Simulation summary

dissociation of adsorbed SiH4 into adsorbed SiH3 and H on (CH3)3CN-precovered Mo(110) (2.9 (CH3)3CN per nm²), 1.75 nm² surface supercell by harmonic transition-state theory on rev-vdW-DF2 (remark: this method missed its lab check on clean surfaces' barriers; it may split as it lands) → log₁₀ of the forward rate constant k_f (s⁻¹) at 200 °C 11.4, log₁₀ of the forward rate constant k_f (s⁻¹) at 300 °C 11.7, log₁₀ of the forward rate constant k_f (s⁻¹) at 400 °C 11.9
the reaction CH3C(CH)CH* → CH3C(C)CH* + H* on Si-terminated Mo3Si(110) by harmonic transition-state theory on rev-vdW-DF2 (remark: this method missed its lab check on barriers) → log₁₀ of the forward rate constant k_f (s⁻¹) at 200 °C 5.9, log₁₀ of the forward rate constant k_f (s⁻¹) at 300 °C 7.1, log₁₀ of the forward rate constant k_f (s⁻¹) at 400 °C 7.9, 300 °C reverse rate constant per site at unit coverages, log10(k/s⁻¹) 9.6
elementary step Ir(CH2CHCH2)(CO)3* + O* → Ir(CH2CHCH2)(CO)2* + CO2* on Ir(211) by harmonic transition-state theory on optB88-vdW//rev-vdW-DF2 (remark: the same calculation in rev-vdW-DF2 missed its lab check on barriers; a lower path, on which other bonds change too, may exist; the barrier may be far too high, as the path may not begin at the reactant's lowest pose; only an estimate, as no saddle converged) → log10 of the forward reaction rate per site in s⁻¹ at unit coverages and 200 °C -5.6, log10 of the forward reaction rate per site in s⁻¹ at unit coverages and 300 °C -2.4, log10 of the forward reaction rate per site in s⁻¹ at unit coverages and 400 °C -0.1, 300 °C reverse rate constant per site at unit coverages, log10(k/s⁻¹) -13.2
CH3NH* decomposition to CH3* + NH* on an Al-terminated γ-TiAl(110) slab by harmonic transition-state theory on optB88-vdW//rev-vdW-DF2 (remark: the same calculation in rev-vdW-DF2 missed its lab check on barriers) → log₁₀ of the forward rate constant k_f (s⁻¹) at 200 °C -3.2, log₁₀ of the forward rate constant k_f (s⁻¹) at 300 °C -0.3, log₁₀ of the forward rate constant k_f (s⁻¹) at 400 °C 1.9, 300 °C reverse rate constant per site at unit coverages, log10(k/s⁻¹) -7.0